Ba2 Ge3 Si4 Sr3 in P-62m was studied in r2SCAN, where its bulk modulus equals 47 GPa.